When $\mathrm{F_{i}}$ diffusion in orthorhombic TiSi in Pnma, orthorhombic (along the [010] axis of maximum diffusivity) is calculated with r2SCAN + harmonic transition-state theory (remark: not checked against measurements; most of the impurity would be trapped at vacancies, so a measured diffusivity would be lower), the log₁₀ D (D in m²/s) at 100 °C is -17.1, the log₁₀ D (D in m²/s) at 400 °C is -12.3, the log₁₀ D (D in m²/s) at 800 °C is -10.1, the activation energy for diffusion from the Arrhenius slope at 400 °C is 0.79 eV and the log10 of the diffusion pre-exponential factor D$_0$ (m²/s) at 400 °C is -6.3.
When O migration by the interstitial mechanism in CoSi in P213 is calculated with r2SCAN+rVV10 + harmonic transition-state theory on rescaled r2SCAN geometries and vibrations (remark: not checked against measurements; most of the impurity would be trapped at vacancies, so a measured diffusivity would be lower), the log₁₀ D (D in m²/s) at 100 °C is -21.0, the log₁₀ D (D in m²/s) at 400 °C is -14.6, the log₁₀ D (D in m²/s) at 800 °C is -11.6, the activation energy for diffusion from the Arrhenius slope at 400 °C is 1.06 eV and the log10 of the diffusion pre-exponential factor D$_0$ (m²/s) at 400 °C is -6.6.
When $\mathrm{S_{i}}$ diffusion in cubic Rh in Fm-3m, cubic is calculated with PBEsol + harmonic transition-state theory on rescaled r2SCAN geometries and vibrations (remark: not checked against measurements; the small cell strains the saddle, raising its energy; most of the impurity would be trapped at vacancies, so a measured diffusivity would be lower), the log₁₀ D (D in m²/s) at 100 °C is -33.0, the log₁₀ D (D in m²/s) at 400 °C is -21.1, the log₁₀ D (D in m²/s) at 800 °C is -15.5, the activation energy for diffusion from the Arrhenius slope at 400 °C is 1.99 eV and the log10 of the diffusion pre-exponential factor D$_0$ (m²/s) at 400 °C is -6.2.
When $\mathrm{B_{i}}$ diffusion in orthorhombic RhSi in Pnma, orthorhombic (along the [100] axis of maximum diffusivity) is calculated with RPBE + harmonic transition-state theory on rescaled r2SCAN geometries and vibrations (remark: not checked against measurements), the log₁₀ D (D in m²/s) at 100 °C is -17.9, the log₁₀ D (D in m²/s) at 400 °C is -12.7, the log₁₀ D (D in m²/s) at 800 °C is -10.4, the activation energy for diffusion from the Arrhenius slope at 400 °C is 0.85 eV and the log10 of the diffusion pre-exponential factor D$_0$ (m²/s) at 400 °C is -6.4.
We ran r2SCAN+rVV10 + harmonic transition-state theory on rescaled r2SCAN geometries and vibrations on $\mathrm{Cl_{i}}$ diffusion in hexagonal TaN in P-62m, hexagonal (at rest Cl takes a site of N and pushes that atom out, in the slowest direction, nearly isotropic) (remark: not checked against measurements; the small cell strains the interstitial, raising its energy; the small cell strains the saddle, raising its energy; one saddle of the network is mostly a move of host atoms, with an assumed prefactor; a lower path may have been missed; most of the impurity would be trapped at vacancies, so a measured diffusivity would be lower) and found that its log₁₀ D (D in m²/s) at 100 °C is -63.6, its log₁₀ D (D in m²/s) at 400 °C is -38.0, its log₁₀ D (D in m²/s) at 800 °C is -26.2, its activation energy for diffusion from the Arrhenius slope at 400 °C is 4.24 eV and its log10 of the diffusion pre-exponential factor D$_0$ (m²/s) at 400 °C is -6.2.
When one additional N atom incorporated in an amorphous TiSi matrix (averaged over cells, tunneling neglected) is calculated with RPBE + harmonic transition-state theory on rescaled r2SCAN geometries and vibrations (remark: not checked against measurements; a site's energy may be too low, if the glass itself settled; mostly host atoms move at a saddle, so the prefactor is poor; for H in metallic glasses such barriers are mostly above the measured ones; a learned potential made the glass; may be off by several orders of magnitude), the log10 diffusivity (m²/s, 25 °C) is -42.6, the log10 diffusivity (m²/s, 100 °C) is -35.4 and the log10 diffusivity (m²/s, 400 °C) is -22.6.
When $\mathrm{Cl_{i}}$ diffusion in cubic Pt in Fm-3m, cubic is calculated with RPBE + harmonic transition-state theory on rescaled r2SCAN geometries and vibrations (remark: not checked against measurements; run without spin, though r2SCAN would give the crystal moments; the small cell strains the interstitial, raising its energy; the small cell strains the saddle, raising its energy; most of the impurity would be trapped at vacancies, so a measured diffusivity would be lower), the log₁₀ D (D in m²/s) at 100 °C is -18.1, the log₁₀ D (D in m²/s) at 400 °C is -12.8, the log₁₀ D (D in m²/s) at 800 °C is -10.4, the activation energy for diffusion from the Arrhenius slope at 400 °C is 0.88 eV and the log10 of the diffusion pre-exponential factor D$_0$ (m²/s) at 400 °C is -6.3.
When $\mathrm{S_{i}}$ diffusion in orthorhombic TiSi$_2$ in Fddd, orthorhombic (stable configuration: substitutional S plus the Si it ejects, parallel to [001], the direction of highest diffusivity, shortest cell edge a, longest c) is calculated with r2SCAN+rVV10 + harmonic transition-state theory on rescaled r2SCAN geometries and vibrations (remark: not checked against measurements; most of the impurity would be trapped at vacancies, so a measured diffusivity would be lower), the log₁₀ D (D in m²/s) at 100 °C is -23.4, the log₁₀ D (D in m²/s) at 400 °C is -15.8, the log₁₀ D (D in m²/s) at 800 °C is -12.3, the activation energy for diffusion from the Arrhenius slope at 400 °C is 1.26 eV and the log10 of the diffusion pre-exponential factor D$_0$ (m²/s) at 400 °C is -6.3.
We ran r2SCAN+rVV10 + harmonic transition-state theory on rescaled r2SCAN geometries and vibrations on $\mathrm{P_{i}}$ diffusion in cubic Ir in Fm-3m, cubic (remark: not checked against measurements; the small cell strains the interstitial, raising its energy; the small cell strains the saddle, raising its energy; most of the impurity would be trapped at vacancies, so a measured diffusivity would be lower) and found that its log₁₀ D (D in m²/s) at 100 °C is -37.3, its log₁₀ D (D in m²/s) at 400 °C is -23.4, its log₁₀ D (D in m²/s) at 800 °C is -17.0, its activation energy for diffusion from the Arrhenius slope at 400 °C is 2.31 eV and its log10 of the diffusion pre-exponential factor D$_0$ (m²/s) at 400 °C is -6.1.
We ran r2SCAN+rVV10 + harmonic transition-state theory on rescaled r2SCAN geometries and vibrations on $\mathrm{H_{i}}$ diffusion in hexagonal Hf in P6$_3$/mmc, hexagonal (near-isotropic, value for the fastest direction, excluding tunneling) (remark: the same calculation in r2SCAN missed its lab check on activation energies) and found that its log₁₀ D (D in m²/s) at 100 °C is -12.9, its log₁₀ D (D in m²/s) at 400 °C is -9.9, its log₁₀ D (D in m²/s) at 800 °C is -8.5, its activation energy for diffusion from the Arrhenius slope at 400 °C is 0.50 eV and its log10 of the diffusion pre-exponential factor D$_0$ (m²/s) at 400 °C is -6.1.
When $\mathrm{I_{i}}$ diffusion in cubic Al$_3$Sc in Pm-3m, cubic (in its equilibrium configuration I kicks out a host Al atom and occupies its site) is calculated with RPBE + harmonic transition-state theory on rescaled r2SCAN geometries and vibrations (remark: not checked against measurements; the small cell strains the interstitial, raising its energy; the small cell strains the saddle, raising its energy; most of the impurity would be trapped at vacancies, so a measured diffusivity would be lower), the log₁₀ D (D in m²/s) at 100 °C is -23.0, the log₁₀ D (D in m²/s) at 400 °C is -15.9, the log₁₀ D (D in m²/s) at 800 °C is -12.5, the activation energy for diffusion from the Arrhenius slope at 400 °C is 1.19 eV and the log10 of the diffusion pre-exponential factor D$_0$ (m²/s) at 400 °C is -6.9.
When F migration by the interstitial mechanism in NbAl3 in I4/mmm (in the slowest direction, along [001]) is calculated with RPBE + harmonic transition-state theory on rescaled r2SCAN geometries and vibrations (remark: not checked against measurements; a lower path may have been missed; the barrier differs much at the rougher settings that chose the path), the log₁₀ D (D in m²/s) at 100 °C is -19.7, the log₁₀ D (D in m²/s) at 400 °C is -13.8, the log₁₀ D (D in m²/s) at 800 °C is -11.0, the activation energy for diffusion from the Arrhenius slope at 400 °C is 0.99 eV and the log10 of the diffusion pre-exponential factor D$_0$ (m²/s) at 400 °C is -6.4.